Compound & Functional & Remark & Activation barrier from the separately adsorbed reactants [eV] \\
\hline
the reaction CH3C(CH)CHC(CH2)CH3* + O* → CH3C(C)CHC(CH2)CH3* + OH* on Ru(0001) & rev-vdW-DF2 & this method missed its lab check & 1.40 \\
H2O* + I* -> HI* + OH* on Mo (111) & optB88-vdW//rev-vdW-DF2 & the same calculation in rev-vdW-DF2 missed its lab check & 1.46 \\